First-principles data

Q: What does DFT (r2SCAN) give for monoclinic Sc₂Zn₃In₃ [No. 6]?
A: The absorption cross section per unit volume of a small sphere in water from 400 to 700 nm is 14 μm²/μm³ and the absorption cross section per unit volume of a small sphere in water from 700 to 1350 nm is 4.3 μm²/μm³.

Task: estimate the DFT (r2SCAN) result for cubic La₄NiAl₁₂ [No. 229].
Answer: shortest Ni–Al bond length 2.53 angstrom, minimum Al–Al interatomic distance 2.93 angstrom and shortest La–Al bond length 3.14 angstrom

Q: What does DFT (r2SCAN) give for orthorhombic RbClO₂ [No. 63]?
A: The Rb-site V_zz is 2.04 ×10²¹ V/m², the Rb quadrupolar asymmetry parameter η_Q is 0.87, the Rb quadrupolar coupling magnitude is 6.60 MHz, the highest nuclear quadrupole resonance frequency of rubidium is 3.69 MHz, the Cl-site V_zz is -49.5 ×10²¹ V/m² and the Cl quadrupolar asymmetry parameter η_Q is 0.49.

Q: What does DFT (r2SCAN) give for cubic CaLa₃Rh [No. 221]?
A: The wavelength of the dip in reflectivity is 390 nm and the dip reflectivity R_dip is 38 %.

Q: What does DFT (r2SCAN) give for Sr2Rh4InAs3 [P-4m2]?
A: The ħω_p is 3.33 eV, the v_F,rms is 4.42 ×10⁵ m/s, the resistivity–mean free path product (ρλ) is 20.9 ×10⁻¹⁶ Ω m², the smallest intraband plasma frequency is 2.81 eV, the plasma frequency along the direction where it is highest is 3.57 eV and the ρλ product along the best axis is 17.9 ×10⁻¹⁶ Ω m².

Task: estimate the DFT (r2SCAN) result for tetragonal LaCoPdSi₂ [No. 119].
Answer: ħω_p 3.30 eV, v_F,rms 4.32 ×10⁵ m/s, resistivity–mean free path product (ρλ) 20.3 ×10⁻¹⁶ Ω m², smallest intraband plasma frequency 2.82 eV, plasma frequency along the direction where it is highest 4.09 eV and ρλ product along the best axis 13.7 ×10⁻¹⁶ Ω m²

Q: What does DFT (r2SCAN) give for tetragonal Sr₂CuGa₃Al₄ [No. 115]?
A: The ħω_p is 4.21 eV, the v_F,rms is 6.96 ×10⁵ m/s, the resistivity–mean free path product (ρλ) is 20.6 ×10⁻¹⁶ Ω m², the smallest intraband plasma frequency is 2.22 eV, the plasma frequency along the direction where it is highest is 4.91 eV and the ρλ product along the best axis is 15.8 ×10⁻¹⁶ Ω m².

Task: estimate the DFT (r2SCAN) result for tetragonal Nb₃MoMn₂ [No. 123].
Answer: shortest Nb–Mn bond length 2.71 angstrom and shortest Nb–Mo bond length 2.74 angstrom

Task: estimate the DFT (r2SCAN) result for Hf2Co2Ni [Immm].
Answer: maximum integrated spin magnetization within an atomic sphere 0.72 μB

Q: What does r²SCAN+rVV10 give for Sn3GeTe4 [P4/mmm]?
A: The real part of the relative permittivity at 633 nm is -30 and the imaginary part of the relative permittivity at 633 nm is 45.

Task: estimate the DFT (r2SCAN) result for AgIrS2 [P21/m].
Answer: electron band mass 0.35 m_0

Q: What does DFT (r2SCAN) give for hexagonal Hf₂Si [No. 189]?
A: The density of states at the Fermi energy is 0.34 per eV per atom.

Q: What does hybrid DFT (HSE06) give for monoclinic GeSbS [No. 12]?
A: The computed bandgap is 0.00 eV.

Q: What does DFT (r2SCAN) give for monoclinic Ag₂F₅ [No. 15]?
A: The interband ε_2 at 3 eV is 2.6 and the interband ε_2 at 5 eV is 1.3.

Q: What does DFT (r2SCAN) give for Ba8In2P [C2/m]?
A: The bulk modulus is 12 GPa.

Q: What does DFT (r2SCAN) give for monoclinic Sr₂Cu₂Al [No. 15]?
A: The 3d orbital population per Cu atom (occupied states) is 9.8, the centroid of the occupied Cu 3d PDOS (E_F = 0) is -2.98 eV, the 3p orbital population per Al atom (occupied states) is 3.2 and the centroid of the occupied Al 3p PDOS (E_F = 0) is -1.89 eV.

Q: What does DFT (r2SCAN) give for monoclinic KCoTiSe₃ [No. 11]?
A: The electron effective mass m_n* (density of states) is 1.8 m_0, the CB effective density of states at 300 K is 6.1e+19 per cm³, the gap to the next-higher conduction band in the same spin channel is 0.06 eV, the effective hole mass is 2.2 m_0, the valence-band density-of-states effective mass is 4.9 m_0 and the effective density of states at the valence band edge at 300 K is 2.7e+20 per cm³.

Q: What does DFT (r2SCAN) give for tetragonal Sc₂TaIr₉ [No. 123]?
A: The Sc-site V_zz is 0.42 ×10²¹ V/m², the Sc quadrupolar asymmetry parameter η_Q is 0.00, the Sc quadrupolar coupling magnitude is 2.26 MHz, the highest nuclear quadrupole resonance frequency of scandium is 0.484 MHz, the Ta-site V_zz is -3.27 ×10²¹ V/m² and the Ta quadrupolar asymmetry parameter η_Q is 0.00.

Q: What does DFT (r2SCAN) give for hexagonal Nd₃FeGaSe₇ [No. 173]?
A: The mean Nd Bader volume is 19.8 Å³, the mean Fe Bader volume is 12.0 Å³, the mean Ga Bader volume is 13.4 Å³ and the mean Se Bader volume is 30.7 Å³.

Q: What does DFT (r2SCAN) give for trigonal Cs₃AgHg₂F₉ [No. 164]?
A: The mean atomic volume is 18.6 Å3/atom.

Q: What does DFT (r2SCAN) give for Ca2RhRuO6 [P21/c]?
A: The hull distance is 0.0 meV/atom, the cohesive energy (E_coh) is 5.32 eV/atom and the mass density is 5.58 g/cm³.

Q: What does r²SCAN+rVV10 give for monoclinic La₆Sn₂BiTe₃ [No. 12]?
A: The density of states at the Fermi energy is 0.25 per eV per atom.

Task: estimate the r²SCAN+rVV10 result for triclinic LiC₅H₃O₂N₄·2H₂O [No. 1].
Answer: effective mass of holes in a direction inclined at 8° to [101] 4.6 m_0, effective mass of holes in a direction inclined at 14° to [110] 12 m_0 and effective mass of holes in a direction inclined at 17° to [11̄1̄] 21 m_0

Task: estimate the DFT (r2SCAN) result for FeRuIr4 [Cmc21].
Answer: density of states at the Fermi energy including spin-orbit interaction 0.85 per eV per atom and E_coh with spin-orbit coupling 6.08 eV/atom